First-principles data

regular O atom near the interface of nitrided SiO2 on the polar faces of 4H-SiC, 1.5 Å into the amorphous SiO2 from interface 2, the C face, (000-1), of 4H-SiC against nitrided SiO2, total charge +1, reaction: H in a bond of the channel → H on the interface's O | HISS + transition-state theory with a kT/h prefactor (remark: one path at one site in one model; not checked against measurements) | log10 of the zero-point-corrected forward rate per second (at 125 °C) 6.7 | log10 of the zero-point-corrected forward rate per second (at 400 °C) 9.5 | log10 of the zero-point-corrected reverse rate per second (at 125 °C) -7.3 | log10 of the zero-point-corrected reverse rate per second (at 400 °C) 1.2